First-principles data

We ran hybrid DFT (HSE06) on SnPt2Rh [P4/mmm] and found that its ΔEf is -0.53 eV per atom. When ordered Mg0.5Cd0.5GeP2 [I-4] is calculated with hybrid DFT (HSE06) (remark: doubtful: it includes the strain energy of another functional's geometry), the ΔEf is -0.26 eV per atom. When Se5S3 [P1] is calculated with PBEsol+D3(BJ) (remark: doubtful: it relaxed to a cell whose proportions differ from the given one's by over 8%), the ΔEf is 0.04 eV per atom. When ordered Ba0.5Sr0.5CaLa2O5 [I422] is calculated with WC (remark: doubtful: it includes the strain energy of another functional's geometry), the ΔEf is -3.23 eV per atom. We ran PET-OMAD-S (machine-learned potential) on PtPdCa2H8 [C2/m] (remark: doubtful: it relaxed to a cell whose proportions differ from the given one's by over 8%) and found that its ΔEf is -0.45 eV per atom. When NbW3Mo2C3 [P3m1] is calculated with WC (remark: doubtful: it includes the strain energy of another functional's geometry), the ΔEf is -0.17 eV per atom. When MgNaSb [P4/nmm] is calculated with optB88-vdW, the ΔEf is -0.59 eV per atom. We ran vdW-DF on ScYCSe [P-3m1] and found that its ΔEf is -1.32 eV per atom.